Simulation summary

A neutral N-site vacancy (site 2 of 3) in Sc6In2GaN9 in P-31m, No. 162 (36-atom supercell, referenced to the pure elements) was studied in DFT (PBEsol) (remark: doubtful: it includes the strain energy of another functional's geometry), where its E_f equals 4.48 eV.
Within WC, a neutral interstitial Li atom in cubic Y2O3 (Y-rich limit, 40-atom supercell) (remark: doubtful: it includes the strain energy of another functional's geometry) is found to have an E_f of 1.47 eV.
Within PET-OMat-S (machine-learned potential), a neutral Ir-site vacancy in IrCuAl4 in I422, No. 97 (24-atom supercell, referenced to the pure elements) is found to have an E_f of 2.63 eV.
A neutral Na-site vacancy (13-fold site) in Na2Cu4S3 in C2/m, No. 12 (36-atom supercell, referenced to the pure elements) was studied in DFT (r2SCAN), where its E_f equals 1.88 eV.
Neutral N on the C site in Ti3NbCN3 in R3m, No. 160 (32-atom supercell, referenced to the pure elements) was studied in DFT (PBE), where its E_f equals -1.25 eV.
A neutral N interstitial in wurtzite BN (N-rich limit, 36-atom supercell) was studied in DFT (PBEsol), where its E_f equals 8.69 eV.
Within DFT (LDA), a neutral N-site vacancy (next to 4 Hf and 2 Zr) in Hf3ZrC2N2 in Pm, No. 6 (32-atom supercell, referenced to the pure elements) (remark: doubtful: it includes the strain energy of another functional's geometry) is found to have an E_f of 4.33 eV.
A neutral O-site vacancy (4-fold site) in hexagonal La2O3 in P-3m1, No. 164 (O-rich limit, 30-atom supercell) was studied in SevenNet-0 (machine-learned potential), where its E_f equals 6.05 eV.
Within DFT (PBEsol), a neutral Si-site vacancy (next to 4 Si) in GeSi2 in I-4m2, No. 119 (Si-rich limit, 30-atom supercell) is found to have an E_f of 3.52 eV.
Neutral Ga on the Cu site in chalcopyrite CuGaSe2 (32-atom supercell, referenced to the pure elements) was studied in PW91 (remark: doubtful: it includes the strain energy of another functional's geometry), where its E_f equals 1.82 eV.
Within SevenNet-l3i5 (machine-learned potential), a neutral Zn interstitial in NaZnAs in P4/nmm, No. 129 (24-atom supercell, referenced to the pure elements) is found to have an E_f of 1.80 eV.
Within DFT (PBE), a neutral Ge-on-Pt antisite (next to 2 Ge and 4 Si) in Pt2GeSi in Pmma (32-atom cell, from the pure elements) (remark: doubtful: it includes the strain energy of another functional's geometry) is found to have an E_f of 3.84 eV.
Within MACE-MPA-0 (machine-learned potential), a neutral Ir vacancy (site 2 of 2) in IrO2 in Cmmm (under +1% of biaxial strain in the (110) plane, 24-atom cell, O-rich) is found to have an E_f of -0.12 eV.
Within PBE+D3(BJ), a neutral interstitial Li atom in InGa2Bi3 in P3m1, No. 156 (24-atom supercell, referenced to the pure elements) (remark: doubtful: it includes the strain energy of another functional's geometry) is found to have an E_f of -0.75 eV.
Neutral Ga on the Sb site in CuAu-ordered InGaSb2 (32-atom supercell, referenced to the pure elements) was studied in PBE+D3(BJ) (remark: doubtful: it includes the strain energy of another functional's geometry), where its E_f equals 1.23 eV.
A neutral Se-site vacancy in Sn2S3Se in P3m1, No. 156 (referenced to the elemental phases, 24 atoms per supercell, biaxial ε_∥ = +1% in (0001)) was studied in MACE-MPA-0 (machine-learned potential) (remark: doubtful: it includes the strain energy of another functional's geometry), where its E_f equals 1.15 eV.
A neutral B interstitial in L10 NiFe in P4/mmm (32-atom cell, Fe-rich) was studied in DFT (PBEsol), where its E_f equals 0.54 eV.
A neutral O-site vacancy (next to 1 Ge) in Hf2GeSiO8 in I-4, No. 82 (24-atom supercell, referenced to the pure elements) was studied in DFT (PBE) (remark: doubtful: it includes the strain energy of another functional's geometry), where its E_f equals 3.56 eV.
Within SevenNet-l3i5+D3(BJ) (machine-learned potential), a neutral Mg-site vacancy (site 1 of 2) in Mg4Ta2Se9 in P-3c1, No. 165 (30-atom supercell, referenced to the pure elements) is found to have an E_f of 3.05 eV.
Within DFT (PBEsol), a neutral Sn-site vacancy in A15 Nb3Sn in Pm-3n, No. 223 (Sn-rich limit, 32-atom supercell) is found to have an E_f of 4.73 eV.
A neutral S-site vacancy in a sheet of SnS2 (Sn-rich limit, 36-atom supercell) was studied in DFT (r2SCAN) (remark: doubtful: it includes the strain energy of another functional's geometry), where its E_f equals 1.33 eV.
Within PET-OMAD-S (machine-learned potential), a neutral Pd-site vacancy (8-fold site) in NaYPd10 in P6/mmm, No. 191 (36-atom supercell, referenced to the pure elements) is found to have an E_f of 1.37 eV.
A neutral interstitial C atom in fluorite-type LuH2 (Lu-rich limit, 24-atom supercell) was studied in DFT (r2SCAN), where its E_f equals 1.36 eV.
A neutral Zr-site vacancy in ZrNbCN in R3m, No. 160 (28-atom supercell, referenced to the pure elements) was studied in DFT (r2SCAN), where its E_f equals 4.00 eV.